Computed values

Compound, Space group, Method, Result
Sc2Mg2CuAgAu2, P-4m2, r²SCAN, colour CIELAB (L*) 76; colour CIELAB (a*) 2; colour CIELAB (b*) 10; colour CIELAB (C*) 10
La5CoGa, C2/c, r²SCAN, "electrons per atom (filled shells, Ga 4s) 1.2; band centre from the Fermi level (filled shells, Ga 4s) -5.81 eV; electrons per atom (filled shells, Ga 4p) 2.1; band centre from the Fermi level (filled shells, Ga 4p) -1.30 eV"
YbRhCu, Imma, r²SCAN, states at the Fermi level 1.63 per eV per atom
FeSn, C2/m, r²SCAN, states at the Fermi level 0.48 per eV per atom